DFT results

| Crystal | Case | Method | Remark | Effective d33 of a film clamped by its substrate, along the film normal [pm/V] |
|---|---|---|---|---|
| Cd-substituted wurtzite ZnO (8.33% cation-site substitution) | (0001) film, biaxial strain ε = -2%, one Zn₄₄Cd₄O₄₈ quasirandom cell, no domain walls | LDA | the same calculation in r2SCAN+rVV10 missed its lab check | 4.22 |